DFT results

When lutetium substituting for lanthanum in lanthanum zirconate [No. 227] (1 of 8 replaced) is calculated with DD-r2SCANH, the calculated largest spacing between adjacent energy levels near the Fermi level is 6.339 eV and the calculated highest occupied to lowest unoccupied eigenvalue gap is 6.339 eV. We ran HSE06 hybrid DFT on P substituting for O (site 2 of 3) in NaLi2AsO4 [Pmn21] (1 in 16) and found that its calculated largest spacing between adjacent energy levels near the Fermi level is 1.865 eV, its calculated highest occupied to lowest unoccupied eigenvalue gap is 1.723 eV, its total magnetization of the cell is 1 μB and its max. atomic spin moment ms is 0.414 μB. When Pb7SSe2Te4 [No. 1] is calculated with DFT-LDA, the calculated largest spacing between adjacent energy levels near the Fermi level is 0.278 eV and the calculated highest occupied to lowest unoccupied eigenvalue gap is 0.278 eV. We ran DD-RSH-CAM on a neutral oxygen interstitial in Sr2CdO3 [No. 71] (30-site supercell) and found that its calculated largest spacing between adjacent energy levels near the Fermi level is 4.636 eV and its calculated highest occupied to lowest unoccupied eigenvalue gap is 4.636 eV.